| compound | space group | system | functional | remark | combined contribution of all gallium atoms to the net spin magnetisation [electrons] | combined contribution of all oxygen atoms to the net spin magnetisation [electrons] | combined contribution of all zinc atoms to the net spin magnetisation [electrons] |
|---|---|---|---|---|---|---|---|
| β-Ga2O3 | C2/m | Zn on Ga's site next to a vacancy of O, charge 0, spin 1/2, on the O site with 3 Ga at a mean 1.91 Å and the Ga site with 6 O at a mean 2.00 Å, about C1 symmetry | DD-PBE0 on HSE06 geometries | this charge is never the stable one | 0.59 | 0.35 | 0.06 |